Computed values

Q: What does DFT-r2SCAN give for PdPtZnPb [Cmcm, #63]?
A: The mass per unit volume is 13.51 g/cm3, the signed distance to the hull of all other phases (positive above) is 66 meV per atom, the atomisation energy per atom is 3.92 eV atom⁻¹ and the DOS at the Fermi level is 0.33 per eV per atom.

Task: estimate the DFT-r2SCAN result for CsLaRu₄As₄ [Cmmm, #65].
Answer: mass per unit volume 7.67 g/cm3, signed distance to the hull of all other phases (positive above) 106 meV per atom, atomisation energy per atom 4.71 eV atom⁻¹ and DOS at the Fermi level 0.32 per eV per atom

Q: What does r²SCAN+rVV10 give for Ba₃NiScSiO₄ [P4/nmm, #129]?
A: The mass per unit volume is 5.52 g/cm3, the signed distance to the hull of all other phases (positive above) is 12 meV per atom, the atomisation energy per atom is 5.77 eV atom⁻¹ and the DOS at the Fermi level is 0.11 per eV per atom.

Q: What does DFT-r2SCAN give for NiCo₃Ge₆Te₆ [R3̄, #148]?
A: The mass per unit volume is 7.11 g/cm3, the signed distance to the hull of all other phases (positive above) is 23 meV per atom, the atomisation energy per atom is 3.61 eV atom⁻¹ and the DOS at the Fermi level is 0.24 per eV per atom.

Q: What does DFT-r2SCAN give for Sr₂SnO₄ (strontium orthostannate) [Pbam, #55]?
A: The mass per unit volume is 5.73 g/cm3, the signed distance to the hull of all other phases (positive above) is 36 meV per atom and the atomisation energy per atom is 5.21 eV atom⁻¹.

Q: What does DFT-r2SCAN give for Nd₂Ni₁₂P₇ [P6̄, #174]?
A: The mass per unit volume is 7.61 g/cm3, the signed distance to the hull of all other phases (positive above) is 25 meV per atom and the DOS at the Fermi level is 0.44 per eV per atom.

Task: estimate the DFT-r2SCAN result for Ge₂SeS₂ [P2₁/c, #14].
Answer: mass per unit volume 3.53 g/cm3, signed distance to the hull of all other phases (positive above) 35 meV per atom and atomisation energy per atom 3.54 eV atom⁻¹

Q: What does r²SCAN+rVV10 give for Cs2Ca2BiSb [P4/nmm]?
A: The mass per unit volume is 4.31 g/cm3, the signed distance to the hull of all other phases (positive above) is 0 meV per atom and the atomisation energy per atom is 2.87 eV atom⁻¹.

Q: What does DFT-r2SCAN give for Si2SeS3 [C2]?
A: The mass per unit volume is 2.53 g/cm3 and the atomisation energy per atom is 4.12 eV atom⁻¹.

Q: What does DFT-r2SCAN give for V2Ni4Cu3 [C2/m]?
A: The mass per unit volume is 8.66 g/cm3, the signed distance to the hull of all other phases (positive above) is 37 meV per atom, the atomisation energy per atom is 4.52 eV atom⁻¹ and the DOS at the Fermi level is 0.52 per eV per atom.

Task: estimate the DFT-r2SCAN result for AgNiO2 [Cm].
Answer: mass per unit volume 6.79 g/cm3, signed distance to the hull of all other phases (positive above) 77 meV per atom, atomisation energy per atom 4.03 eV atom⁻¹ and DOS at the Fermi level 0.09 per eV per atom

Task: estimate the r²SCAN+U+rVV10 result for CuMgTeSe₃O₁₀ [P1̄, #2].
Answer: mass per unit volume 4.75 g/cm3 and signed distance to the hull of all other phases (positive above) 23 meV per atom

Task: estimate the DFT-r2SCAN result for double perovskite Ba₂ScSbO₆.
Answer: mass per unit volume 6.42 g/cm3 and atomisation energy per atom 5.72 eV atom⁻¹
Experimentally, Ba2ScSbO6 (tetragonal) has a density of 6.54 g/cm³.

Q: What does DFT-r2SCAN give for Ti₃Ir₂Au₂ [I4/mmm, #139]?
A: The mass per unit volume is 13.78 g/cm3, the signed distance to the hull of all other phases (positive above) is 48 meV per atom, the atomisation energy per atom is 5.73 eV atom⁻¹ and the DOS at the Fermi level is 0.58 per eV per atom.

Q: What does DFT-r2SCAN give for L12 Mn₃Sb?
A: The mass per unit volume is 7.28 g/cm3, the signed distance to the hull of all other phases (positive above) is 60 meV per atom, the atomisation energy per atom is 3.13 eV atom⁻¹ and the DOS at the Fermi level is 0.76 per eV per atom.

Task: estimate the r²SCAN+rVV10 result for Al₂Ge₅O₁₃ [P2/m, #10].
Answer: mass per unit volume 5.52 g/cm3, signed distance to the hull of all other phases (positive above) 11 meV per atom and atomisation energy per atom 5.50 eV atom⁻¹

Q: What does DFT-r2SCAN give for Mg₂TiO₄ (magnesium orthotitanate) [Pnma, #62]?
A: The mass per unit volume is 3.41 g/cm3, the signed distance to the hull of all other phases (positive above) is 68 meV per atom and the atomisation energy per atom is 5.88 eV atom⁻¹.
In the lab, Mg2TiO4 (Fd-3m) shows a density of 3.53 g/cm³ (298 K).

Task: estimate the r²SCAN+rVV10 result for K₂NaVSe₄ [Fddd, #70].
Answer: mass per unit volume 3.20 g/cm3, signed distance to the hull of all other phases (positive above) 37 meV per atom and atomisation energy per atom 3.50 eV atom⁻¹

Task: estimate the DFT-r2SCAN result for Ti₆NiCd₂ [I4/mmm, #139].
Answer: mass per unit volume 6.19 g/cm3, atomisation energy per atom 3.98 eV atom⁻¹ and DOS at the Fermi level 0.677 per eV per atom

Task: estimate the DFT-PBEsol result for CeAl4 [I4/mmm].
Answer: mass per unit volume 4.15 g/cm3, signed distance to the hull of all other phases (positive above) 55 meV per atom and DOS at the Fermi level 1.35 per eV per atom
In the lab, CeAl4 (I4/mmm) shows a density of 4.253 g/cm³ (tetragonal, X-ray density).

Task: estimate the r²SCAN+rVV10 result for CoGa₂ [P4/mmm, #123].
Answer: mass per unit volume 7.59 g/cm3, signed distance to the hull of all other phases (positive above) -8 meV per atom, atomisation energy per atom 3.89 eV atom⁻¹ and DOS at the Fermi level 0.52 per eV per atom

Q: What does r²SCAN+rVV10 give for Pr₃NiCl₃ [I4₁32, #214]?
A: The mass per unit volume is 5.05 g/cm3, the signed distance to the hull of all other phases (positive above) is -9 meV per atom and the DOS at the Fermi level is 0.57 per eV per atom.

Q: What does DFT-r2SCAN give for MgRu₃₀Zn₄Si [P1̄, #2]?
A: The mass per unit volume is 11.30 g/cm3, the signed distance to the hull of all other phases (positive above) is 72 meV per atom, the atomisation energy per atom is 5.59 eV atom⁻¹ and the DOS at the Fermi level is 0.71 per eV per atom.

Task: estimate the DFT-r2SCAN result for Ir₂ZnAl [Fm3̄m, #225].
Answer: mass per unit volume 14.73 g/cm3, signed distance to the hull of all other phases (positive above) 8 meV per atom, atomisation energy per atom 5.49 eV atom⁻¹ and DOS at the Fermi level 0.22 per eV per atom

Task: estimate the r²SCAN+rVV10 result for Li₂AuGeTe₄ [I4̄2m, #121].
Answer: mass per unit volume 5.61 g/cm3, signed distance to the hull of all other phases (positive above) 117 meV per atom, atomisation energy per atom 3.01 eV atom⁻¹ and DOS at the Fermi level 0.64 per eV per atom

Task: estimate the DFT-r2SCAN result for ordered Cs₀.₂₅Rb₀.₇₅ [P6₃/mmc, #194].
Answer: mass per unit volume 1.58 g/cm3, signed distance to the hull of all other phases (positive above) -4 meV per atom, atomisation energy per atom 0.74 eV atom⁻¹ and DOS at the Fermi level 0.83 per eV per atom

Task: estimate the DFT-PBEsol result for ScMo₃ [P4/nmm, #129].
Answer: mass per unit volume 8.10 g/cm3, signed distance to the hull of all other phases (positive above) 0 meV per atom and DOS at the Fermi level 0.40 per eV per atom

Task: estimate the DFT-r2SCAN result for zinc aluminate spinel [Fd3̄m, #227].
Answer: mass per unit volume 4.62 g/cm3, signed distance to the hull of all other phases (positive above) -66 meV per atom and atomisation energy per atom 5.75 eV atom⁻¹
Measurements on it find a density of 4.58 g/cm³ (293 K).

Task: estimate the DFT-r2SCAN result for PbBiInSn₆Te₉ [P3, #143].
Answer: mass per unit volume 6.64 g/cm3, signed distance to the hull of all other phases (positive above) 26 meV per atom and atomisation energy per atom 2.92 eV atom⁻¹

Q: What does DFT-r2SCAN give for double perovskite Ba₂ZnMoO₆?
A: The mass per unit volume is 6.62 g/cm3, the signed distance to the hull of all other phases (positive above) is -6 meV per atom and the atomisation energy per atom is 5.41 eV atom⁻¹.

Q: What does DFT-r2SCAN give for Sc₄Zr₃WN₈ [R3̄m, #166]?
A: The mass per unit volume is 6.84 g/cm3, the atomisation energy per atom is 6.83 eV atom⁻¹ and the DOS at the Fermi level is 0.28 per eV per atom.

Q: What does r²SCAN+rVV10 give for Rb₄BP₂ [R3̄m, #166]?
A: The mass per unit volume is 2.78 g/cm3, the signed distance to the hull of all other phases (positive above) is 69 meV per atom, the atomisation energy per atom is 2.78 eV atom⁻¹ and the DOS at the Fermi level is 0.13 per eV per atom.